Calculated properties

[r2SCAN] Y2AgGe6 (Amm2), on the lattice of Y2CuGe6: mean distance to the nearest neighbour = 2.550 Å, mean distance from the Ag site to its 5 nearest neighbours = 2.491 Å
[r2SCAN] As3Al2N3P2 (Cm), on the lattice of In3Al2N3P2: mean distance to the nearest neighbour = 2.008 Å, mean distance from the As site to its 4 nearest neighbours = 2.375 Å